DFT results

r2SCAN meta-GGA gives LaAuGe (P63mc) a temperature coefficient of resistance (TCR) at 300 K of 0.35 % per K, a volume resistivity at 77 K of 22 uOhm cm, a 8 nm wire resistivity at 300 K along the best of three axes of 170 uOhm cm, a current-weighted MFP at 300 K of 16 nm, a Drude momentum relaxation time at 300 K of 19 fs and an electronic thermal conductivity LσT at 300 K (Wiedemann–Franz) of 6.7 W/m·K.
r2SCAN meta-GGA predicts that the barium aluminum oxide Ba<sub>2</sub>Al<sub>2</sub>O<sub>5</sub> (No. 74) (remark: has imaginary modes) has an optical dielectric constant of 3.71, a refractive index n of 1.93, a birefringence of 0.004, a normal-incidence reflectance below the band gap of 0.100, a high-frequency polarizability α<sub>∞</sub> of 13.9 Å³ per formula unit and a highest polar longitudinal optical phonon frequency of 939 cm^-1.